Simulation summary

CaHPO₄·2H₂O [No. 9]; r2SCAN+rVV10; elastic constant (C44): 19.7 GPa; elastic constant (C55): 29.1 GPa; elastic constant (C66): 13.4 GPa; elastic constant (C15): -3.7 GPa; elastic constant (C25): -2.4 GPa; elastic constant (C35): -7.8 GPa
C₂₈H₃₄CuN₄O₆ [No. 2]; r2SCAN+rVV10; elastic constant (C24): 1.4 GPa; elastic constant (C25): 2.4 GPa; elastic constant (C26): 5.5 GPa; elastic constant (C34): -3.4 GPa; elastic constant (C35): 4.3 GPa; elastic constant (C36): 0.8 GPa
TiV₂Mn₃ [No. 123]; r2SCAN; elastic constant (C11): 208 GPa; elastic constant (C12): 9.1 GPa; elastic constant (C13): -0.6 GPa; elastic constant (C33): 114 GPa; elastic constant (C44): 76.8 GPa; elastic constant (C66): 70.8 GPa
Sc₃TiO₆ [No. 2]; r2SCAN+U; elastic constant (C11): 268 GPa; elastic constant (C12): 154 GPa; elastic constant (C13): 147 GPa; elastic constant (C22): 268 GPa; elastic constant (C23): 128 GPa; elastic constant (C33): 276 GPa
Sc₈Ni₂Ir [No. 12]; r2SCAN; elastic constant (C46): 5.2 GPa
TiBr₂ [No. 164]; r2SCAN+U+rVV10; elastic constant (C11): 50.5 GPa; elastic constant (C12): 14.2 GPa; elastic constant (C13): 9.6 GPa; elastic constant (C33): 24.9 GPa; elastic constant (C44): 6.8 GPa; elastic constant (C14): -3.0 GPa
CaMn₂As₂ [No. 164]; r2SCAN; elastic constant (C11): 113 GPa; elastic constant (C12): 38.3 GPa; elastic constant (C13): 29.1 GPa; elastic constant (C33): 108 GPa; elastic constant (C44): 41.9 GPa; elastic constant (C14): 6.5 GPa
Ca₂AlF₇ [No. 62]; r2SCAN; elastic constant (C44): 32.9 GPa; elastic constant (C55): 2.0 GPa; elastic constant (C66): 15.3 GPa